| compound | method | remark | thermochemical onset at 0 K [eV] |
|---|---|---|---|
| gas-phase dissociative electron attachment e⁻ + Ta(NtBu)(NEt2)2 → Ta(NtBu)(NEt2) + NEt2⁻ | B2GP-PLYP-D3(BJ)//ωB97X-D3(BJ) | not checked against measurements | 3.32 |
| gas-phase dissociative electron attachment e⁻ + AlCl2(OPh) → AlCl(OPh) + Cl⁻ | r2SCAN-D4//ωB97X-D3(BJ) | not checked against measurements | 1.35 |
| the gas-phase dissociative electron attachment e⁻ + GaCl2Br → GaCl2⁻ + Br | r2SCAN-D4//ωB97X-D3(BJ) | not checked against measurements | 0.59 |
| SiCl3⁺ + OAc + 2e⁻ channel in electron ionization of gas-phase SiCl3(OAc) | ωB97M-V//ωB97X-D3(BJ) | not checked against measurements | 12.84 |